Computed values

## uncovered (110) face of molybdenum, surface Mo atom (bonded to 10 Mo, and to Ti and Br of the adsorbate; level with the adsorbate-free surface's top heavy atom; one of 4 alike) beside reacted TiBr4 (split into Br2Ti (on Mo) and 2 × Br (on Mo)), surface coverage 0.89 nm⁻²
RPBE ΔSCF on r²SCAN+rVV10 geometries results
remark: its lab check passed, but had no case like this; other products may be lower
Mo 3d5/2 binding energy (referenced to the Fermi level, calibrated to one measured line): 227.65 eV
EB(Mo 3d5/2) − EB(substrate Mo 3d5/2): -0.25 eV